Calculated properties

According to RPBE//rev-vdW-DF2, the elementary step BH₂F* + * → BHF* + H* on W(110) (remark: not checked against measurements) has a Δ_rE for separately adsorbed species of -0.43 eV.

At the r²SCAN level, an O atom (of a hydroxyl; neighbours Zn at 1.93 Å (which has 4 O), In at 2.13 Å (6 O), In at 2.29 Å (5 O); H at 1.044 Å; 1.04 Å from the defect) at interstitial H (charge -1; as a hydroxyl; nearest metals Zn at 2.3 Å, Ga at 2.4 Å, Ga at 2.4 Å, In at 2.8 Å and In at 2.9 Å) in amorphous phase of In-Ga-Zn-O with 2:2:1 cation stoichiometry (remark: not checked against measurements; a learned potential made the glass; it may ionize in a larger cell; metals trap two of the electrons, and in HSE06 such forms are almost never as stable as charge +1; without the cell's charged background, about 0.2 eV higher per unit of positive charge; with the core hole its sign may differ) shows an initial-state contribution to the O 1s binding energy shift from the average over O atoms in the defect-free film of -0.28 eV and an initial-state oxygen 1s core-electron binding energy minus that of the same atom without the defect of -0.30 eV.